compound & case & method & remark & result \\
\hline
reaction Ru(CH2CHCHCH2)(PhEt)* → Ru(PhEt)* + CH2CHCHCH2* on Ru(0001) precovered with 3.8 NH per nm² & 1.59 nm² cell, PhEt: ethylbenzene & harmonic transition-state theory on optB88-vdW//rev-vdW-DF2 & the same calculation in rev-vdW-DF2 missed its lab check on clean surfaces' barriers; the barrier may be far too high, as the path may not begin at the reactant's lowest pose; DFT didn't follow the whole path; may be too fast, as any rise to the separated fragments isn't counted & common logarithm of the reaction probability per surface collision from the gas phase at 300 °C, layer blocking not included 0.0 \\
the reaction SiH3N(CH3)2* → N(CH3)2* + SiH3* on Si-terminated PtSi(011) (axes b < a < c) precovered with 3.8 CH2CHCH2 per nm² & 1.58 nm² cell & harmonic transition-state theory on r²SCAN+rVV10//rev-vdW-DF2 & the same calculation in rev-vdW-DF2 missed its lab check on clean surfaces' barriers; any barrier to entering the layer is left out; may be too fast, as any rise to the separated fragments isn't counted & common logarithm of the reaction probability per surface collision from the gas phase at 300 °C, layer blocking not included -5.2 \\
splitting of Al(C$_2$H$_5$)$_3$* into Al(C$_2$H$_5$)$_2$* and C$_2$H$_5$* on the aluminum-terminated (110) face of Al$_3$Ta already carrying 5.0 adsorbed iodine atoms per square nanometer & slab cell with a surface area of 1.4 nm² & harmonic transition-state theory on r²SCAN+rVV10//rev-vdW-DF2 & the same calculation in rev-vdW-DF2 missed its lab check on clean surfaces' barriers; the saddle has no imaginary mode on a rigid slab; any barrier to entering the layer is left out; may be too fast, as any rise to the separated fragments isn't counted & common logarithm of the reaction probability per surface collision from the gas phase at 300 °C, layer blocking not included -1.9 \\
the reaction NiCl2* → NiCl* + Cl* on Ni-terminated δ-Ni2Si(100) (axes b < a < c) precovered with 9.6 O per nm² & 1.05 nm² cell & harmonic transition-state theory on RPBE//rev-vdW-DF2 & the layer has a lower arrangement that the search missed; the barrier may be too high, as the path starts above the reactants' lowest state; the surface itself rearranges; the layer rearranges into a higher form than its reference, and a lower one may exist; may include a further rebuilding of the surface; the saddle is mainly another motion than the bond's breaking & common logarithm of the reaction probability per surface collision from the gas phase at 300 °C, layer blocking not included 0.0 \\
the reaction Ti(CH3)2Cp2* → Ti(CH2)(CH3)Cp2* + H* on Si-terminated C54-TiSi2(111) precovered with 17.6 Ti per nm² & 1.82 nm² cell & harmonic transition-state theory on r²SCAN+rVV10//rev-vdW-DF2 & the same calculation in rev-vdW-DF2 missed its lab check on clean surfaces' barriers; the program warned about an electronic state; may be too fast, as any rise to the separated fragments isn't counted & reactive sticking coefficient at 300 °C (log10) 0.0 \\
the reaction HCOOH* → CHOH* + O* on Rh(211) precovered with 1.7 (EtCp) per nm² & 1.78 nm² cell & harmonic transition-state theory on optB88-vdW//rev-vdW-DF2 & the same calculation in rev-vdW-DF2 missed its lab check on clean surfaces' barriers; any barrier to entering the layer is left out & common logarithm of the reaction probability per surface collision from the gas phase at 300 °C, layer blocking not included -2.7 \\
CH$_3$CH$_2$OH* dissociation into CH$_3$CH$_2$O* + H* on the Mo(110) surface at an acac coverage of 2.3 nm⁻² & 1.75 nm² cell, acac: acetylacetonate & harmonic transition-state theory on RPBE//rev-vdW-DF2 & the layer has a lower arrangement that the search missed; the barrier may be too high, as the path starts above the reactants' lowest state; any barrier to entering the layer is left out & common logarithm of the reaction probability per surface collision from the gas phase at 300 °C, layer blocking not included -11.1 \\
the reaction CH3CH2OH* → CH3CH2O* + H* on Ir(111) precovered with 2.9 PF3 per nm² & 1.03 nm² cell & harmonic transition-state theory on optB88-vdW//rev-vdW-DF2 & the same calculation in rev-vdW-DF2 missed its lab check on clean surfaces' barriers; any barrier to entering the layer is left out & common logarithm of the reaction probability per surface collision from the gas phase at 300 °C, layer blocking not included -1.3 \\